Relaxed structures from a DFT study of these cases:
- isopropoxodimethylaluminium adsorbed on a disordered RuO2 layer on Ru(0001), with 3.8 OH per nm² (a model of ruthenium's native oxide)
- the reaction AlMe2(OiPr) → AlMe(OiPr)* + Me* (AlMe2(OiPr) = isopropoxodimethylaluminium) on a disordered RuO2 layer on Ru(0001), with 3.8 OH per nm² (a model of ruthenium's native oxide)
- the reaction AlMe2(OiPr) → C5H12AlO* + H* (by C-H scission; AlMe2(OiPr) = isopropoxodimethylaluminium) on a disordered RuO2 layer on Ru(0001), with 3.8 OH per nm² (a model of ruthenium's native oxide)

They can include metastable forms and reference structures, such as a clean host or a free molecule. Learned potentials proposed many of the starting structures, and made any amorphous part.

A slab (AlC5H19O36Ru91, net moment 2.5 μB), relaxed in r2SCAN+rVV10 with the first 25 atoms held:
152
Lattice="13.485 0 0 -6.7425 11.6784 0 0 0 32.5" pbc="T T F"
Ru 1.348 0.779 6
Ru 4.045 0.779 6
Ru 6.742 0.779 6
Ru 9.44 0.779 6
Ru 12.136 0.779 6
Ru 0 3.114 6
Ru 2.697 3.114 6
Ru 5.394 3.114 6
Ru 8.091 3.114 6
Ru 10.788 3.114 6
Ru -1.348 5.45 6
Ru 1.348 5.45 6
Ru 4.045 5.45 6
Ru 6.742 5.45 6
Ru 9.44 5.45 6
Ru -2.697 7.786 6
Ru 0 7.786 6
Ru 2.697 7.786 6
Ru 5.394 7.786 6
Ru 8.091 7.786 6
Ru -4.045 10.121 6
Ru -1.348 10.121 6
Ru 1.348 10.121 6
Ru 4.045 10.121 6
Ru 6.742 10.121 6
Ru 5.385 1.563 8.029
Ru 1.335 3.904 8.029
Ru 4.034 3.898 8.036
Ru 9.432 3.882 8.016
Ru -2.68 6.224 8.027
Ru -0.019 6.246 8.041
Ru -4.044 8.541 8.044
Ru 1.352 8.572 8.047
Ru 6.746 8.555 8.016
Ru -5.374 10.917 8.031
Ru -2.701 10.888 8.032
Ru 0.006 1.539 8.068
Ru 8.095 1.549 8.066
Ru 10.78 1.549 8.068
Ru 2.662 1.564 8.067
Ru -1.361 3.899 8.059
Ru 6.744 3.88 8.056
Ru 2.724 6.239 8.051
Ru 5.411 6.211 8.07
Ru 8.078 6.238 8.06
Ru -1.345 8.563 8.052
Ru 4.073 8.588 8.068
Ru 0.001 10.894 8.062
Ru 2.713 10.889 8.091
Ru 5.391 10.915 8.063
Ru 9.439 5.42 10.049
Ru 1.351 5.533 10.044
Ru 6.824 10.238 10.044
Ru 6.681 0.754 10.111
Ru 4.03 0.862 10.089
Ru 5.398 3.085 10.105
Ru 8.093 3.051 10.114
Ru 10.743 3.094 10.058
Ru -0.037 3.19 10.076
Ru 2.592 3.159 10.124
Ru 6.778 5.352 10.139
Ru 4.096 5.455 10.146
Ru -2.692 7.735 10.097
Ru 5.431 7.694 10.144
Ru -0.009 7.805 10.14
Ru 2.767 7.802 10.106
Ru 8.162 7.783 10.147
Ru -3.981 10.064 10.098
Ru -1.299 10.127 10.142
Ru 1.303 0.829 10.232
Ru 9.433 0.843 10.195
Ru 12.161 0.814 10.169
Ru -1.296 5.441 10.18
Ru 1.253 10.045 10.158
Ru 4.256 10.056 10.27
O 2.619 10.786 11.387
O -0.599 4.284 11.775
O -2.768 9.875 11.822
O 6.565 0.552 12.036
O 3.989 1.299 11.965
O 8.847 2.196 11.959
O 9.482 5.108 11.969
O 1.247 6.097 12.033
O 2.227 3.475 12.098
O 5.696 7.381 12.057
O 2.969 8.022 12.079
O 11.887 1.131 12.19
O 6.915 4.784 12.248
O 8.405 7.645 12.176
Ru 6.814 8.943 12.244
O 5.095 9.975 12.176
O 1.294 1.045 12.259
Ru 4.093 3.263 12.305
O 4.149 5.281 12.325
Ru 6.528 11.39 12.349
Ru -3.927 11.508 12.335
Ru 6.837 2.456 12.455
Ru -3.038 8.032 12.637
Ru -2.158 5.492 12.726
Ru -0.27 7.5 12.694
Ru 1.715 9.419 12.748
Ru -0.857 10.43 12.759
O -5.405 10.275 12.87
Ru 0.859 4.538 13.155
O 10.986 3.672 13.336
Ru 8.249 5.867 13.282
Ru 2.735 6.491 13.274
Ru 5.757 5.957 13.376
O 5.259 2.657 13.591
O -1.465 8.679 13.578
Ru 12.051 2.079 13.833
Ru 9.293 2.785 13.787
O -0.53 5.828 13.782
O -3.413 6.529 13.834
O 0.605 10.548 13.845
O 1.322 7.853 13.856
O -2.47 11.265 13.86
O 0.096 3.02 14.049
H 4.541 0.492 14.09
H 3.934 9.475 14.079
H 3.224 11.127 14.058
H 7.687 0.78 14.168
O 7.613 1.753 14.247
C 3.042 10.068 14.234
O 12.897 0.273 14.319
O 8.411 4.287 14.389
O 4.384 7.013 14.365
O 2.347 4.896 14.55
O 7.028 6.945 14.533
H 5.509 3.744 14.645
H 5.675 11.233 14.78
O 10.511 1.896 14.887
O 5.81 4.629 15.003
H 6.763 4.483 15.19
H 2.56 9.89 15.192
H 2.002 5.195 15.401
H -4.807 9.344 15.375
H -5.295 11.048 15.386
Al 5.635 7.665 15.534
O 5.99 9.391 15.465
C -5.223 10.144 15.992
C 6.899 9.749 16.534
H 12.909 0.085 16.824
H -4.533 10.33 16.818
H 7.046 8.869 17.181
H 4.685 6.045 17.258
C 5.361 6.902 17.309
C 6.272 10.835 17.391
H 5.286 10.524 17.74
H 6.294 6.545 17.754
H 4.93 7.628 18.005
H 6.897 11.043 18.261

A slab (H6O35Ru91, net moment 2.7 μB), relaxed in r2SCAN+rVV10 with the first 25 atoms held:
132
Lattice="13.485 0 0 -6.7425 11.6784 0 0 0 32.5" pbc="T T F"
Ru 1.348 0.779 6
Ru 4.045 0.779 6
Ru 6.742 0.779 6
Ru 9.44 0.779 6
Ru 12.136 0.779 6
Ru 0 3.114 6
Ru 2.697 3.114 6
Ru 5.394 3.114 6
Ru 8.091 3.114 6
Ru 10.788 3.114 6
Ru -1.348 5.45 6
Ru 1.348 5.45 6
Ru 4.045 5.45 6
Ru 6.742 5.45 6
Ru 9.44 5.45 6
Ru -2.697 7.786 6
Ru 0 7.786 6
Ru 2.697 7.786 6
Ru 5.394 7.786 6
Ru 8.091 7.786 6
Ru -4.045 10.121 6
Ru -1.348 10.121 6
Ru 1.348 10.121 6
Ru 4.045 10.121 6
Ru 6.742 10.121 6
Ru 10.801 1.534 8.036
Ru 5.389 1.56 8.036
Ru -1.339 3.906 8.041
Ru 1.337 3.898 8.029
Ru 4.032 3.904 8.044
Ru 9.429 3.881 8.006
Ru -2.682 6.223 8.03
Ru -0.026 6.244 8.04
Ru -4.043 8.548 8.041
Ru -1.347 8.573 8.049
Ru 1.353 8.572 8.037
Ru 6.745 8.558 8.024
Ru -5.376 10.917 8.034
Ru -2.702 10.896 8.041
Ru 0.003 1.544 8.075
Ru 2.678 1.57 8.074
Ru 8.096 1.551 8.069
Ru 6.749 3.881 8.052
Ru 2.727 6.24 8.053
Ru 5.406 6.208 8.073
Ru 8.076 6.234 8.055
Ru 4.075 8.589 8.066
Ru -0.004 10.891 8.064
Ru 2.707 10.867 8.082
Ru 5.398 10.92 8.08
Ru 10.736 3.044 10.024
Ru 9.434 5.418 10.04
Ru 1.337 5.526 10.029
Ru 6.689 0.754 10.119
Ru 9.473 0.822 10.145
Ru 4.043 0.886 10.125
Ru 5.433 3.084 10.111
Ru -0.047 3.191 10.083
Ru 2.597 3.185 10.137
Ru 6.768 5.369 10.14
Ru -2.696 7.736 10.086
Ru 5.427 7.695 10.145
Ru -0.024 7.796 10.112
Ru 2.775 7.793 10.102
Ru 8.166 7.773 10.129
Ru 1.246 10.033 10.148
Ru -3.997 10.071 10.102
Ru 6.833 10.262 10.07
Ru 1.329 0.835 10.19
Ru 12.197 0.806 10.211
Ru 8.127 3.048 10.177
Ru -1.323 5.444 10.197
Ru 4.098 5.453 10.162
Ru -1.305 10.138 10.173
Ru 4.254 10.058 10.289
O 2.601 10.768 11.383
O 9.535 2.364 11.565
O -0.652 4.283 11.813
O -2.779 9.869 11.814
O 3.983 1.349 12.008
O 9.478 5.076 12.004
O 1.157 6.097 11.986
O 5.665 7.434 12.048
O 6.56 0.688 12.065
O 2.233 3.488 12.104
O 8.445 7.662 12.14
O 2.961 7.957 12.078
O 1.296 1.024 12.217
Ru 6.814 8.952 12.247
O 5.068 9.981 12.236
O 11.91 1.155 12.257
O 6.764 4.908 12.285
Ru -3.918 11.532 12.347
Ru 6.665 2.605 12.436
Ru 4.114 3.283 12.405
O 4.113 5.313 12.413
Ru 6.505 11.388 12.385
Ru -3.004 8.027 12.635
Ru -0.303 7.504 12.662
Ru 1.662 9.383 12.655
Ru -2.149 5.51 12.772
Ru -0.838 10.488 12.777
O -5.41 10.287 12.895
Ru 8.956 3.466 13.162
Ru 0.843 4.578 13.16
Ru 8.191 5.903 13.306
Ru 2.61 6.458 13.259
O 10.894 3.695 13.499
Ru 5.699 6.065 13.503
O -1.44 8.736 13.569
H 8.275 1.007 13.735
O 5.292 2.812 13.729
O 0.743 10.593 13.742
O -0.544 5.864 13.808
O -3.439 6.555 13.849
O 1.256 7.856 13.815
Ru 12.031 2.123 13.932
O -2.474 11.267 13.862
O 7.991 1.91 13.961
O 0.124 3.026 14.038
H 4.51 0.478 14.168
O 7.104 7.103 14.336
O 13.09 0.363 14.376
O 4.191 7.059 14.434
O 8.164 4.414 14.557
O 2.258 4.911 14.601
H 5.76 11.499 14.919
O 5.54 4.959 15.043
H 6.335 4.41 15.168
O 11.044 1.782 15.263
H 4.144 6.651 15.313
H 1.831 5.203 15.419

A slab (AlC5H19O36Ru91, net moment 3.1 μB), relaxed in r2SCAN+rVV10 with the first 25 atoms held:
152
Lattice="13.485 0 0 -6.7425 11.6784 0 0 0 32.5" pbc="T T F"
Ru 1.348 0.779 6
Ru 4.045 0.779 6
Ru 6.742 0.779 6
Ru 9.44 0.779 6
Ru 12.136 0.779 6
Ru 0 3.114 6
Ru 2.697 3.114 6
Ru 5.394 3.114 6
Ru 8.091 3.114 6
Ru 10.788 3.114 6
Ru -1.348 5.45 6
Ru 1.348 5.45 6
Ru 4.045 5.45 6
Ru 6.742 5.45 6
Ru 9.44 5.45 6
Ru -2.697 7.786 6
Ru 0 7.786 6
Ru 2.697 7.786 6
Ru 5.394 7.786 6
Ru 8.091 7.786 6
Ru -4.045 10.121 6
Ru -1.348 10.121 6
Ru 1.348 10.121 6
Ru 4.045 10.121 6
Ru 6.742 10.121 6
Ru 10.8 1.532 8.029
Ru 5.391 1.561 8.041
Ru -1.335 3.91 8.034
Ru 1.335 3.9 8.033
Ru 4.029 3.898 8.041
Ru 6.75 3.877 8.044
Ru 9.426 3.883 8.004
Ru -2.679 6.225 8.03
Ru -0.026 6.243 8.042
Ru 8.075 6.239 8.05
Ru -4.042 8.549 8.04
Ru 1.353 8.571 8.04
Ru 6.742 8.557 8.024
Ru -5.375 10.918 8.035
Ru -2.697 10.893 8.042
Ru 0.003 1.543 8.078
Ru 8.092 1.545 8.068
Ru 2.674 1.57 8.076
Ru 2.723 6.234 8.054
Ru 5.401 6.21 8.074
Ru -1.346 8.572 8.052
Ru 4.08 8.587 8.069
Ru -0.001 10.891 8.07
Ru 2.707 10.865 8.069
Ru 5.397 10.922 8.08
Ru 10.739 3.044 10.008
Ru 9.436 5.416 10.028
Ru 1.332 5.526 10.04
Ru 6.693 0.757 10.132
Ru 9.471 0.812 10.134
Ru 4.043 0.882 10.116
Ru 5.454 3.081 10.112
Ru -0.06 3.191 10.084
Ru 2.575 3.174 10.146
Ru 6.764 5.369 10.122
Ru -2.696 7.737 10.088
Ru -0.022 7.795 10.117
Ru 2.774 7.79 10.099
Ru 8.169 7.788 10.125
Ru -3.986 10.077 10.102
Ru 6.827 10.258 10.068
Ru 1.325 0.834 10.206
Ru 12.191 0.813 10.216
Ru 8.124 3.031 10.18
Ru -1.323 5.447 10.219
Ru 4.093 5.448 10.165
Ru 5.425 7.688 10.162
Ru 1.251 10.032 10.154
Ru -1.304 10.135 10.177
Ru 4.25 10.062 10.293
O 2.598 10.762 11.398
O 9.575 2.359 11.536
O -0.66 4.278 11.833
O -2.766 9.877 11.827
O 3.98 1.348 11.99
O 9.503 5.027 11.984
O 1.163 6.093 12.012
O 6.577 0.721 12.097
O 2.203 3.487 12.121
O 5.661 7.43 12.082
O 8.486 7.74 12.119
O 2.947 7.972 12.072
O 1.29 1.038 12.236
O 6.723 4.891 12.216
Ru 6.81 8.968 12.247
O 5.061 9.987 12.229
O 11.901 1.181 12.277
Ru 4.09 3.304 12.342
Ru -3.926 11.532 12.343
Ru 6.647 2.658 12.439
O 4.103 5.318 12.396
Ru 6.492 11.407 12.382
Ru -2.993 8.037 12.646
Ru -0.29 7.496 12.671
Ru 1.668 9.398 12.682
Ru -2.143 5.485 12.783
Ru -0.827 10.54 12.811
O -5.426 10.308 12.915
Ru 8.94 3.434 13.099
Ru 0.836 4.567 13.175
Ru 8.159 5.863 13.196
Ru 2.634 6.469 13.262
Ru 5.728 6.061 13.465
O 10.875 3.732 13.615
O -1.422 8.75 13.567
O 5.194 2.768 13.754
O -0.55 5.869 13.839
O 1.263 7.861 13.832
O 0.729 10.586 13.787
Ru 12.023 2.127 13.931
O -3.472 6.525 13.856
O -2.474 11.321 13.88
H 8.212 1.103 13.982
O 0.101 3.015 14.047
H 4.51 0.556 14.11
O 7.971 2.039 14.096
O 12.968 0.326 14.381
O 7.2 6.93 14.421
O 4.241 7.051 14.436
O 2.278 4.915 14.613
H 0.347 0.501 14.781
H 5.546 3.915 14.826
O 5.853 4.811 15.106
H 4.167 6.718 15.341
O 10.949 1.894 15.43
H 1.848 5.235 15.417
H 10.261 2.582 15.474
H 6.377 2.028 15.841
O 8.814 4.846 15.927
H -2.741 5.413 15.925
C 9.7 5.696 16.075
H 9.458 6.706 16.421
Al 6.945 4.911 16.531
C 6.363 2.128 16.936
H 4.292 2.752 16.958
H 4.52 1.003 17.128
H 8.286 1.179 17.135
H 7.043 7.437 17.071
H 6.92 0.056 17.217
O 6.861 3.398 17.306
C 4.923 1.98 17.407
C 7.268 1.05 17.506
C 6.809 6.517 17.613
H 5.793 6.631 18.004
H 4.87 2.083 18.493
H 7.461 6.467 18.491
H 7.287 1.115 18.596

A slab (H6O35Ru91, net moment 0.2 μB), relaxed in r2SCAN+rVV10 with the first 25 atoms held:
132
Lattice="13.485 0 0 -6.7425 11.6784 0 0 0 32.5" pbc="T T F"
Ru 1.348 0.779 6
Ru 4.045 0.779 6
Ru 6.742 0.779 6
Ru 9.44 0.779 6
Ru 12.136 0.779 6
Ru 0 3.114 6
Ru 2.697 3.114 6
Ru 5.394 3.114 6
Ru 8.091 3.114 6
Ru 10.788 3.114 6
Ru -1.348 5.45 6
Ru 1.348 5.45 6
Ru 4.045 5.45 6
Ru 6.742 5.45 6
Ru 9.44 5.45 6
Ru -2.697 7.786 6
Ru 0 7.786 6
Ru 2.697 7.786 6
Ru 5.394 7.786 6
Ru 8.091 7.786 6
Ru -4.045 10.121 6
Ru -1.348 10.121 6
Ru 1.348 10.121 6
Ru 4.045 10.121 6
Ru 6.742 10.121 6
Ru 5.384 1.562 8.031
Ru -1.361 3.9 8.049
Ru 1.338 3.909 8.025
Ru 4.037 3.901 8.038
Ru 9.429 3.88 8.016
Ru -2.678 6.226 8.025
Ru -0.012 6.244 8.049
Ru -4.041 8.545 8.04
Ru 1.351 8.57 8.029
Ru 6.747 8.555 8.018
Ru -5.376 10.917 8.04
Ru -2.7 10.888 8.04
Ru 0.006 1.533 8.062
Ru 10.778 1.548 8.069
Ru 2.664 1.561 8.069
Ru 8.096 1.55 8.066
Ru 6.743 3.881 8.062
Ru 2.724 6.227 8.051
Ru 5.409 6.208 8.076
Ru 8.074 6.238 8.054
Ru -1.34 8.567 8.055
Ru 4.076 8.59 8.067
Ru -0.003 10.891 8.061
Ru 2.712 10.89 8.102
Ru 5.387 10.914 8.068
Ru 9.437 5.421 10.035
Ru 6.679 0.759 10.109
Ru 4.027 0.877 10.105
Ru 5.392 3.087 10.109
Ru 8.088 3.056 10.118
Ru 10.743 3.099 10.054
Ru -0.036 3.179 10.056
Ru 2.586 3.154 10.119
Ru 6.776 5.367 10.146
Ru 1.36 5.532 10.063
Ru -2.681 7.741 10.09
Ru 5.438 7.7 10.147
Ru 0.012 7.796 10.137
Ru 2.76 7.796 10.076
Ru 8.171 7.781 10.131
Ru 1.249 10.03 10.149
Ru -4 10.073 10.1
Ru 6.815 10.246 10.056
Ru 1.305 0.829 10.234
Ru 12.159 0.804 10.166
Ru 9.427 0.857 10.198
Ru -1.296 5.437 10.184
Ru 4.098 5.461 10.162
Ru -1.304 10.116 10.166
Ru 4.251 10.058 10.28
O 2.6 10.796 11.382
O -0.661 4.173 11.743
O -2.684 9.933 11.818
O 9.499 5.103 11.949
O 6.538 0.624 12.041
O 3.992 1.336 11.983
O 8.826 2.212 11.976
O 2.993 8.08 12.016
O 2.194 3.439 12.102
O 1.334 5.987 12.073
O 5.709 7.408 12.069
O 8.446 7.68 12.144
O 11.868 1.119 12.193
Ru 6.829 8.956 12.248
O 5.085 9.982 12.227
O 1.285 1.043 12.269
Ru 4.074 3.307 12.316
O 6.878 4.856 12.284
Ru -3.917 11.526 12.337
O 4.162 5.335 12.369
Ru 6.523 11.386 12.37
Ru 6.818 2.523 12.479
Ru -2.979 8.071 12.61
Ru -2.167 5.467 12.703
Ru -0.133 7.409 12.656
Ru 1.688 9.439 12.681
Ru -0.797 10.512 12.787
O -5.394 10.286 12.897
Ru 0.783 4.384 13.122
Ru 8.271 5.89 13.255
Ru 2.855 6.614 13.31
O 10.976 3.686 13.389
O -1.351 8.677 13.448
Ru 5.81 6.066 13.474
O 5.26 2.798 13.618
O -0.518 5.775 13.737
Ru 12.027 2.057 13.835
Ru 9.267 2.792 13.794
O -3.358 6.564 13.793
O 1.384 7.881 13.849
O 0.748 10.613 13.823
O -2.458 11.267 13.868
H 7.671 0.804 14.145
H 4.517 0.483 14.167
O 0.042 3.006 14.188
O 7.58 1.775 14.251
O 4.314 6.989 14.348
O 12.847 0.249 14.377
O 8.399 4.31 14.384
O 2.271 4.978 14.441
O 7.211 6.996 14.42
H 5.538 3.884 14.747
O 10.465 1.836 14.848
H 5.424 11.364 14.769
O 5.861 4.751 15.112
H 6.813 4.577 15.275
H 1.894 5.25 15.288

A slab (AlC5H19O36Ru91, net moment 5.6 μB), relaxed in r2SCAN+rVV10 with the first 25 atoms held:
152
Lattice="13.485 0 0 -6.7425 11.6784 0 0 0 32.5" pbc="T T F"
Ru 1.348 0.779 6
Ru 4.045 0.779 6
Ru 6.742 0.779 6
Ru 9.44 0.779 6
Ru 12.136 0.779 6
Ru 0 3.114 6
Ru 2.697 3.114 6
Ru 5.394 3.114 6
Ru 8.091 3.114 6
Ru 10.788 3.114 6
Ru -1.348 5.45 6
Ru 1.348 5.45 6
Ru 4.045 5.45 6
Ru 6.742 5.45 6
Ru 9.44 5.45 6
Ru -2.697 7.786 6
Ru 0 7.786 6
Ru 2.697 7.786 6
Ru 5.394 7.786 6
Ru 8.091 7.786 6
Ru -4.045 10.121 6
Ru -1.348 10.121 6
Ru 1.348 10.121 6
Ru 4.045 10.121 6
Ru 6.742 10.121 6
Ru 5.383 1.562 8.028
Ru 1.335 3.901 8.027
Ru 4.035 3.901 8.038
Ru 9.431 3.88 8.016
Ru -2.679 6.225 8.024
Ru -0.019 6.246 8.037
Ru -4.044 8.542 8.044
Ru 1.354 8.573 8.044
Ru 6.744 8.554 8.017
Ru -5.375 10.917 8.031
Ru -2.702 10.889 8.033
Ru 0.007 1.54 8.069
Ru 8.098 1.548 8.064
Ru 10.78 1.547 8.071
Ru 2.666 1.563 8.069
Ru -1.361 3.899 8.057
Ru 6.745 3.88 8.058
Ru 2.729 6.237 8.053
Ru 5.409 6.209 8.078
Ru 8.075 6.239 8.056
Ru -1.346 8.564 8.05
Ru 4.075 8.588 8.071
Ru 0.001 10.893 8.062
Ru 2.716 10.89 8.093
Ru 5.392 10.915 8.064
Ru 9.442 5.419 10.037
Ru 1.345 5.53 10.035
Ru 6.826 10.239 10.044
Ru 6.68 0.754 10.106
Ru 4.032 0.868 10.102
Ru 5.4 3.085 10.105
Ru 8.089 3.05 10.115
Ru 10.741 3.094 10.058
Ru -0.037 3.19 10.076
Ru 2.591 3.162 10.124
Ru 6.775 5.357 10.143
Ru -2.694 7.733 10.092
Ru -0.01 7.806 10.129
Ru 2.77 7.796 10.104
Ru 8.164 7.781 10.142
Ru -3.984 10.063 10.098
Ru -1.3 10.128 10.144
Ru 1.309 0.831 10.231
Ru 9.433 0.842 10.199
Ru 12.164 0.813 10.172
Ru -1.302 5.443 10.179
Ru 4.1 5.458 10.165
Ru 5.432 7.694 10.155
Ru 1.252 10.041 10.158
Ru 4.255 10.058 10.275
O 2.616 10.781 11.391
O -0.606 4.274 11.782
O -2.77 9.854 11.82
O 9.516 5.09 11.95
O 6.552 0.569 12.026
O 4.005 1.33 11.975
O 8.844 2.184 11.958
O 1.206 6.089 12.01
O 2.228 3.491 12.094
O 5.708 7.403 12.08
O 2.952 7.991 12.07
O 11.913 1.136 12.2
O 8.429 7.636 12.16
Ru 6.839 8.948 12.25
O 5.118 9.988 12.186
O 1.324 1.054 12.254
Ru 4.096 3.296 12.303
O 6.88 4.819 12.262
Ru 6.56 11.401 12.347
Ru -3.896 11.52 12.332
O 4.159 5.311 12.394
Ru 6.83 2.463 12.465
Ru -3.024 8.01 12.641
Ru -2.147 5.476 12.733
Ru -0.295 7.5 12.676
Ru 1.679 9.407 12.734
Ru -0.862 10.417 12.74
O -5.372 10.286 12.858
Ru 0.857 4.548 13.157
Ru 8.259 5.836 13.262
Ru 2.678 6.464 13.263
O 10.988 3.663 13.362
Ru 5.797 6.016 13.445
O 5.272 2.736 13.603
O -1.462 8.688 13.588
Ru 12.068 2.076 13.841
Ru 9.296 2.752 13.786
O -0.534 5.828 13.797
O -3.398 6.508 13.84
H 3.992 9.494 13.77
O 0.627 10.588 13.825
O 1.272 7.845 13.85
O -2.459 11.271 13.858
H 4.56 0.496 14.088
H 7.672 0.746 14.126
O 0.115 3.018 14.061
O 7.611 1.721 14.236
C 3.079 9.904 14.22
O 12.976 0.294 14.33
O 8.391 4.248 14.373
O 4.294 7.022 14.366
H 3.206 10.976 14.361
O 7.19 6.89 14.457
O 2.327 4.882 14.565
H 5.507 3.823 14.714
H 5.783 11.238 14.799
O 10.518 1.856 14.88
O 5.822 4.693 15.087
H -4.986 8.859 15.115
H 2.63 9.461 15.117
H 6.773 4.52 15.252
O 5.872 9.405 15.305
H 1.962 5.183 15.408
Al 4.457 8.397 15.445
H -5.176 10.6 15.411
C -5.249 9.609 15.861
C 6.837 9.37 16.389
H -4.529 9.545 16.68
H 6.806 8.369 16.844
H 2.679 7.533 17.043
H 6.511 11.41 16.999
C 3.593 8.123 17.162
C 6.455 10.408 17.432
H 3.314 9.055 17.659
H 4.242 7.571 17.849
H 5.444 10.243 17.806
H 7.143 10.367 18.28

A slab (H6O35Ru91, net moment 0.1 μB), relaxed in r2SCAN+rVV10 with the first 25 atoms held:
132
Lattice="13.485 0 0 -6.7425 11.6784 0 0 0 32.5" pbc="T T F"
Ru 1.348 0.779 6
Ru 4.045 0.779 6
Ru 6.742 0.779 6
Ru 9.44 0.779 6
Ru 12.136 0.779 6
Ru 0 3.114 6
Ru 2.697 3.114 6
Ru 5.394 3.114 6
Ru 8.091 3.114 6
Ru 10.788 3.114 6
Ru -1.348 5.45 6
Ru 1.348 5.45 6
Ru 4.045 5.45 6
Ru 6.742 5.45 6
Ru 9.44 5.45 6
Ru -2.697 7.786 6
Ru 0 7.786 6
Ru 2.697 7.786 6
Ru 5.394 7.786 6
Ru 8.091 7.786 6
Ru -4.045 10.121 6
Ru -1.348 10.121 6
Ru 1.348 10.121 6
Ru 4.045 10.121 6
Ru 6.742 10.121 6
Ru 5.384 1.562 8.03
Ru -1.36 3.9 8.05
Ru 1.338 3.909 8.025
Ru 4.037 3.902 8.037
Ru 9.43 3.88 8.016
Ru -2.678 6.225 8.025
Ru -0.013 6.245 8.049
Ru 2.724 6.227 8.049
Ru -4.041 8.545 8.041
Ru 1.351 8.569 8.029
Ru 6.747 8.555 8.019
Ru -5.376 10.917 8.04
Ru -2.701 10.888 8.039
Ru 0.005 1.534 8.061
Ru 10.778 1.547 8.07
Ru 2.665 1.561 8.069
Ru 8.095 1.55 8.067
Ru 6.743 3.881 8.062
Ru 5.41 6.208 8.076
Ru 8.074 6.237 8.054
Ru -1.34 8.568 8.055
Ru 4.077 8.59 8.067
Ru -0.003 10.892 8.061
Ru 2.712 10.89 8.102
Ru 5.388 10.914 8.067
Ru 9.435 5.42 10.035
Ru 6.679 0.759 10.11
Ru 4.028 0.878 10.105
Ru 5.386 3.087 10.109
Ru 8.093 3.058 10.118
Ru 10.743 3.098 10.054
Ru -0.034 3.178 10.057
Ru 2.589 3.157 10.117
Ru 6.775 5.366 10.147
Ru 1.361 5.532 10.061
Ru -2.68 7.741 10.092
Ru 5.437 7.699 10.147
Ru 0.013 7.796 10.137
Ru 2.76 7.797 10.075
Ru 8.17 7.78 10.131
Ru 1.249 10.031 10.148
Ru -4.002 10.07 10.101
Ru 6.815 10.248 10.057
Ru 1.304 0.829 10.23
Ru 12.159 0.805 10.168
Ru 9.426 0.856 10.198
Ru -1.293 5.437 10.184
Ru 4.098 5.461 10.16
Ru -1.305 10.117 10.166
Ru 4.25 10.057 10.281
O 2.597 10.795 11.382
O -0.66 4.177 11.741
O -2.687 9.939 11.817
O 9.491 5.107 11.949
O 6.538 0.629 12.042
O 3.987 1.337 11.983
O 8.82 2.22 11.976
O 2.985 8.079 12.016
O 2.202 3.433 12.099
O 1.338 5.982 12.07
O 5.705 7.404 12.068
O 8.442 7.68 12.144
O 11.861 1.112 12.193
Ru 6.824 8.954 12.249
O 5.079 9.978 12.228
O 1.277 1.04 12.266
Ru 4.078 3.299 12.326
O 6.877 4.851 12.29
Ru -3.922 11.528 12.336
O 4.158 5.331 12.368
Ru 6.518 11.382 12.371
Ru 6.815 2.531 12.484
Ru -2.984 8.078 12.609
Ru -2.172 5.471 12.696
Ru -0.131 7.403 12.654
Ru 1.682 9.44 12.683
Ru -0.799 10.518 12.788
O -5.397 10.284 12.898
Ru 0.778 4.384 13.123
Ru 8.267 5.892 13.257
Ru 2.845 6.614 13.31
O 10.974 3.679 13.364
O -1.35 8.678 13.437
Ru 5.804 6.062 13.474
O 5.261 2.8 13.631
O -0.523 5.765 13.736
Ru 12.02 2.056 13.834
Ru 9.266 2.801 13.793
O -3.36 6.568 13.79
O 0.745 10.616 13.825
O 1.378 7.882 13.853
O -2.463 11.264 13.871
H 7.672 0.815 14.149
H 4.509 0.476 14.182
O 0.044 2.993 14.178
O 7.58 1.786 14.255
O 4.306 6.982 14.346
O 12.837 0.246 14.378
O 8.404 4.32 14.395
O 2.265 4.975 14.444
O 7.204 7 14.415
H 5.535 3.886 14.763
H 5.413 11.36 14.767
O 10.464 1.867 14.866
O 5.861 4.755 15.119
H 6.814 4.58 15.276
H 1.89 5.246 15.292
